compound & system & functional & greatest force pulling the O back [eV/Å] & rise of the O at the greatest force [Å] & angle of its flight from the normal (as the O comes clear) [degrees] & kinetic energy of its lateral motion (as the O comes clear) [eV] & kinetic energy of the slab (as the O comes clear) [eV] & largest displacement in the slab (as the O comes clear) [Å] \\
\hline
initially bare cubic TaN(100), then modified (added O: 1.3 per nm²) & recoil ejection of O from the surface, outward normal impulse on an outermost oxygen atom bound to 1 surface tantalum atom, recoil energy 9.124 eV, one trajectory in a 0.77 nm² simulation cell at 0 K & r²SCAN molecular dynamics & 7.63 & 0.44 & 2 & 0.00 & 0.08 & 0.17 \\